{"formula": "TaMoSe2S2", "sg": "P-6m2", "xc": "phonons alone in PBEsol, at 300 K", "300 K mean free path of conduction electrons [nm]": 2.8}
{"formula": "Hf2CuSb3 (hafnium copper antimonide)", "sg": "P-4m2, no. 115", "xc": "phonons alone in r2SCAN, at 300 K", "300 K mean free path of conduction electrons [nm]": 4.7}
{"formula": "LaCuSb2 (lanthanum copper antimonide)", "sg": "P4/nmm, no. 129", "xc": "phonons alone in PBEsol, at 300 K", "300 K mean free path of conduction electrons [nm]": 7.5}
{"formula": "ThBeGe (thorium beryllium germanide)", "sg": "P63/mmc, no. 194", "xc": "phonons alone in PBEsol, at 300 K", "300 K mean free path of conduction electrons [nm]": 28.2}
{"formula": "BaPd2P2 (barium palladium phosphide)", "sg": "P4/mmm, no. 123", "xc": "phonons alone in PBEsol, at 300 K", "300 K mean free path of conduction electrons [nm]": 10.3}
{"formula": "Re-Be compound Re2Be", "sg": "P63/mmc, no. 194", "xc": "phonons alone in PBEsol, at 300 K", "300 K mean free path of conduction electrons [nm]": 7.7}
{"formula": "Mg-Ag compound MgAg7", "sg": "I4/mmm, no. 139", "xc": "phonons alone in PBEsol, at 300 K", "300 K mean free path of conduction electrons [nm]": 34.4}
{"formula": "Zr-In compound ZrIn", "sg": "P4/mmm, no. 123", "xc": "phonons alone in PBEsol, at 300 K", "300 K mean free path of conduction electrons [nm]": 8.0}
{"formula": "MoGeSi", "sg": "P4/nmm, no. 129", "xc": "phonons alone in PBEsol, at 300 K", "300 K mean free path of conduction electrons [nm]": 29.1}
{"formula": "NaCl-type PaAs", "xc": "phonons alone in PBEsol, at 300 K", "300 K mean free path of conduction electrons [nm]": 25.6}
{"formula": "Pd-Pt-Cu compound PdPtCu2", "sg": "P-6m2, no. 187", "xc": "phonons alone in PBEsol, at 300 K", "300 K mean free path of conduction electrons [nm]": 26.3}
{"formula": "Ti2NH", "sg": "P21/m, no. 11", "xc": "phonons alone in PBEsol, at 300 K", "300 K mean free path of conduction electrons [nm]": 12.5}
{"formula": "Y2BiPo", "sg": "R-3m", "xc": "phonons alone in PBEsol, at 300 K", "300 K mean free path of conduction electrons [nm]": 6.7}
{"formula": "Zr4CON2", "sg": "I4/mmm, no. 139", "xc": "phonons alone in PBEsol, at 300 K", "300 K mean free path of conduction electrons [nm]": 6.6}
{"formula": "Zr-In compound Zr3In", "sg": "I4/mmm, no. 139", "xc": "phonons alone in r2SCAN, at 300 K", "300 K mean free path of conduction electrons [nm]": 3.7}
{"formula": "Li3Ca4RhN4 (lithium calcium rhodium nitride)", "sg": "Cmmm, no. 65", "xc": "phonons alone in PBEsol, at 300 K", "300 K mean free path of conduction electrons [nm]": 24.6}